{"compound": "Ga vacancy near the SiO2/GaN(1-100) interface", "system": "interface 2, 6.2 Å into GaN, 4×N coordination", "method": "r2SCAN meta-GGA", "remark": "one site in one model; the same calculation in HSE06 missed its lab check", "0/-1 trap level above the GaN valence band edge [eV]": 0.97, "-1/-2 trap level above the GaN valence band edge [eV]": 1.46, "-2/-3 trap level above the GaN valence band edge [eV]": 1.93}
{"compound": "N replacing O near the interface between an Al2O3 overlayer and GaN(0001)", "system": "interface 2 between GaN (N face, (000-1)) and amorphous Al2O3, 1.8 Å into the Al2O3, 3 Al nearest neighbours", "method": "HSE06 hybrid DFT", "remark": "one site in one model; a metastable level; this method missed its lab check", "+1/0 trap level above the GaN valence band edge [eV]": 0.54, "depth of the (+1/0) level below the GaN conduction band minimum [eV]": 2.67, "Et − Ev (+1/0), a-Al2O3 [eV]": 1.80, "trap level (+1/0) below EC of a-Al2O3 [eV]": 3.64}
{"compound": "interstitial hydrogen close to the interface between HfO2 and GaN(0001)", "system": "1.2 Å into the GaN from interface 1, the Ga face, (0001), of GaN against HfO2, bonded to 1 N at charge +1, bonded to 1 Ga + 1 Hf at charge -1", "method": "HISS", "remark": "one site in one model; its depth differs with its charge; the same calculation in HSE06 missed its lab check", "+1/-1 trap level above the GaN valence band edge [eV]": 2.45}
{"compound": "V_N + 2H defect close to the interface of Si3N4 on the polar faces of GaN", "system": "1.4 Å into the GaN from its (0001) gallium-face interface with Si3N4 (interface 1)", "method": "HSE06 hybrid DFT", "remark": "one site in one model; a metastable level; the passivant doesn't stay bonded at the defect; its depth differs with its charge; this method missed its lab check", "+3/+2 trap level above the GaN valence band edge [eV]": 2.15, "+2/+1 trap level above the GaN valence band edge [eV]": 1.83}